Calculated properties

formula & space group & system & theory & result & experiment \\
\hline
Fe3Mg4O8 & Immm & - & r²SCAN+U & magnetic moment 0.40 μB/atom & - \\
HfFeCl6 & R-3 & - & r²SCAN+rVV10 & maximum atomic magnetic moment μ_max 3.54 μ_B; spontaneous magnetization 0.26 T; energy of the lowest non-ferromagnetic order relative to the ferromagnetic state 237 meV per magnetic atom & - \\
Fe2Na3N4 & P-1 & - & DFT (r2SCAN) & formation energy -0.09 eV atom⁻¹ & - \\
low-temperature phase BiMn & - & - & PBE with spin-orbit coupling in second variation & MAE per unit volume K (PBE) -2.14 MJ/m³; magnetocrystalline anisotropy energy per magnetic atom (PBE) -0.650 meV; orbital moment at the site with the largest magnetic moment (PBE) 0.114 μ_B & - \\
LiCoFeO3 & C2/m & transition: Curie & PBE force theorem & θCW (magnetic force theorem) -437 K & - \\
U3O8 & Cmmm & - & r²SCAN+U & G 64 GPa; Young's modulus (Y) 173 GPa & U3O8 (Amm2): Young's modulus = 172.2 GPa (293 K) \\
GaScB2O6 & C2/c & - & DFT (r2SCAN) & density 4.59 g/cm³; cohesive energy of the solid 6.41 eV atom⁻¹ & - \\
AlBO3 & P21/c & - & DFT (r2SCAN) & density 3.06 g/cm³; formation energy with respect to competing phases 78 meV atom⁻¹; cohesive energy of the solid 6.54 eV atom⁻¹ & - \\